{"compound": "cubic ScRhTe", "space_group": "#216", "method": "mBEEF", "volume [Å³ per atom]": 20.3}